boron nitride (F-43m), Fe_B center, 1 of 27 replaced; PBEsol+SOC (remark: doubtful: the moment doesn't fit the electron count, so bands are partly filled on this k-mesh); net spin moment of the cell 4.854 μB; largest spin moment on one atom 3.517 μB; largest orbital moment on one atom, in size 0.026 μB
Rb2PtTe2 (C2/m), Li_Pt center, 1 of 7 replaced; r²SCAN (remark: doubtful); net spin moment of the cell 0.154 μB; largest spin moment on one atom 0.075 μB